Q: What does r2SCAN meta-GGA give for C_N in Y₄AlSiNO₈ (P2₁/c, monoclinic) (1 in 4)?
A: The total magnetic moment per cell is 1 μB and the maximum local spin moment is 0.423 μB.

Q: What does DFT (PBEsol) give for B substituting for C (site 5 of 5) in SiC (P3m1) (1 in 20)?
A: The calculated maximum gap around the Fermi energy is 0.970 eV and the calculated occupied-unoccupied gap is 0.000 eV.
In the lab, undoped SiC (hexagonal, P63mc) shows a band gap of 3.26 eV.

Task: estimate the DFT-LDA result for the (100) surface of LaAuInGa2 (Imm2) (4.3 Å film).
Answer: work function Φ 4.4 eV

Q: What does mBEEF give for PtAuAg₂ (110) (Pmm2, orthorhombic) (9.2 Å film) (remark: doubtful)?
A: The DOS within ~0.2 eV of EF is 0.358 states/eV per atom.